ClCsIK [R3m, #160], [1-100]–[0001] shear strain: +1.12%; PET-MAD-S 1.6 (machine-learned potential); E_strained − E_unstrained 0.186 meV atom⁻¹; σ_shear 0.119 GPa
CdSeTeZn [Pmm2, #25], +1% equibiaxial strain in (001); DFT-LDA; E_strained − E_unstrained 0.894 meV atom⁻¹; mean in-plane stress (negative in compression) 0.580 GPa
WO3 [Pm-3m], +1.2% uniaxial strain along [111]; r2SCAN meta-GGA; E_strained − E_unstrained 1.189 meV atom⁻¹; uniaxial stress (tension positive) 2.444 GPa
Mo3S6Se2Ta [Imm2, #44], ε_[100] = -1%, uniaxial; PBE+D3(BJ); E_strained − E_unstrained 1.151 meV atom⁻¹; uniaxial stress (tension positive) -2.054 GPa
Pd2Au [Immm], +6.75% shear strain between [100] and [010]; EAM (force field); E_strained − E_unstrained 12.86 meV atom⁻¹; σ_shear 4.007 GPa
MoTe4Ti [P4/mmm, #123], biaxially strained by +1.5% in the (001) plane, cell otherwise fixed; SevenNet-0 (machine-learned potential); E_strained − E_unstrained 7.152 meV atom⁻¹; mean in-plane stress (negative in compression) 2.876 GPa
W2MoS5Se [Cm], +2% uniaxial strain along [010], other dimensions held; PET-MAD-S 1.6+D3(BJ) (machine-learned potential); E_strained − E_unstrained 5.408 meV atom⁻¹; uniaxial stress (tension positive) 4.620 GPa
O2Si [P6_222, #180], [11-20]–[1-100] shear strain: +1.5%; DFT (PBE); E_strained − E_unstrained 0.547 meV atom⁻¹; σ_shear 0.832 GPa